Computed values

Calculations on SiH(CH3)3* → Si(CH3)3* + H* on Cp-precovered Mo(110) (2.3 Cp/nm²) (A = 1.75 nm²) with harmonic transition-state theory on r²SCAN+rVV10//rev-vdW-DF2 (remark: the same calculation in rev-vdW-DF2 missed its lab check on clean surfaces' barriers; any barrier to entering the layer is left out; may be too fast, as any rise to the separated fragments isn't counted) yield a log10 of the unblocked reaction probability per gas-surface encounter at 300 °C (no blocking by the layer) of 0.0.

With harmonic transition-state theory on RPBE//rev-vdW-DF2, we obtain for the conversion of adsorbed CH3OH to adsorbed CH2OH plus adsorbed hydrogen on Ir(211) covered beforehand by 1.6 hfac per nm² (1.82 nm² cell, hfac: hexafluoroacetylacetonate) (remark: any barrier to entering the layer is left out) a log10 of the unblocked reaction probability per gas-surface encounter at 300 °C (no blocking by the layer) of -2.3.

Calculations on SiHCl3(a) → SiCl3(a) + H(a) on Si-terminated TaSi2(10-12) predosed to a coverage of 6.5 I atoms/nm² (A = 1.53 nm²) with harmonic transition-state theory on optB88-vdW//rev-vdW-DF2 (remark: the same calculation in rev-vdW-DF2 missed its lab check on clean surfaces' barriers; the barrier may be too high, as the path starts above the reactants' lowest state; the surface itself rearranges; the layer rearranges into a higher form than its reference, and a lower one may exist; the search may have missed a lower arrangement of the layer; may be too fast, as any rise to the separated fragments isn't counted) yield a log10 of the unblocked reaction probability per gas-surface encounter at 300 °C (no blocking by the layer) of -28.0.

With harmonic transition-state theory on RPBE//rev-vdW-DF2, we obtain for the reaction Ru(C2H5)Cp(CO)2* → Ru(C2H5)(CO)2* + (Cp)* on Ru(0001) precovered with 5.0 C2H5 per nm² (A = 1.59 nm²) (remark: the layer rearranges into a higher form than its reference, and a lower one may exist; the search may have missed a lower arrangement of the layer; only an estimate, as no saddle converged; may be too fast, as any rise to the separated fragments isn't counted) a log10 of the unblocked reaction probability per gas-surface encounter at 300 °C (no blocking by the layer) of -36.8.

With harmonic transition-state theory on optB88-vdW//rev-vdW-DF2, we obtain for the reaction NiCp(NO)* → Ni(cyclo[CCHCHCHCH])(NO)* + H* on Al/Ni-terminated NiAl(110) precovered with 3.0 (Cp) per nm² (1.64 nm² cell) (remark: the same calculation in rev-vdW-DF2 missed its lab check on clean surfaces' barriers; any barrier to entering the layer is left out; may be too fast, as any rise to the separated fragments isn't counted) a log10 of the unblocked reaction probability per gas-surface encounter at 300 °C (no blocking by the layer) of -3.6.

Calculations on the dissociation step Al(C2H5)3(a) → Al(C2H5)2(a) + C2H5(a) on the Al-terminated Al3Ti(110) slab with extra Al preadsorbed at an areal density of 17.1 nm⁻² (A = 1.4 nm²) with harmonic transition-state theory on RPBE//rev-vdW-DF2 (remark: the surface itself rearranges; may be too fast, as any rise to the separated fragments isn't counted) yield a log10 of the reactive sticking coefficient at 300 °C of -8.3.

Calculations on the reaction H2O2* → 2 OH* on Rh(111) precovered with 1.3 hfac per nm² (1.57 nm² cell, hfac: hexafluoroacetylacetonate) with harmonic transition-state theory on RPBE//rev-vdW-DF2 (remark: any barrier to entering the layer is left out; the saddle is mainly another motion than the bond's breaking) yield a log10 of the unblocked reaction probability per gas-surface encounter at 300 °C (no blocking by the layer) of -2.8.

Calculations on the SiCl4* → SiCl3* + Cl* step on Ni-terminated δ-Ni2Si(100), indexed with b < a < c, at an Si precoverage of 13.4 nm⁻² (A = 1.05 nm²) with harmonic transition-state theory on RPBE//rev-vdW-DF2 (remark: the saddle is mainly another motion than the bond's breaking) yield a log10 of the reactive sticking coefficient at 300 °C of -13.1.